Computed values

Formula  Case  Method  Remark  Percentage contribution of zirconium to the conduction band minimum (CBM) [%]  Exchange splitting of the conduction band minimum (minority minus majority spin) [eV]
GaN:Zr (P63mc, [Zr] = 2.7×10²¹ cm⁻³, 6.25% of Ga sites)  neutral dopants in a periodic supercell, undoped r2SCAN lattice parameters, without SOC  TASK on r²SCAN geometries  not checked against measurements; dopant states pin the Fermi level, so the carrier count is an estimate  0.8  0.038